K2PtBr4 (potassium tetrabromoplatinate(II)) in P4/mmm / PET-MAD-S 1.6 (machine-learned potential) / heat of formation -1.42 eV atom⁻¹ [experiment: formation enthalpy = -915 kJ/mol (298 K)]
GeSi2 in Imma / GFN1-xTB (tight binding) / mean atomic volume 22.7 Å³ per atom
ScRhNiIn in F-43m / HISS / calculated energy gap 0.00 eV
BaSrSeSO8 in P3m1 / GGA-PBEsol / heat of formation -2.01 eV atom⁻¹
InGa3TiSb5 in R3m / r²SCAN / mean atomic volume 30.7 Å³ per atom
BaCu2SiS4 in I-42m / PBEsol+D3(BJ) / mean atomic volume 19.4 Å³ per atom
GeSi3 in Cmcm / r²SCAN / mean atomic volume 20.7 Å³ per atom
RuIr5 in Cmmm / WC / electronic density of states near the Fermi level (within about 0.2 eV) 0.875 states/eV per atom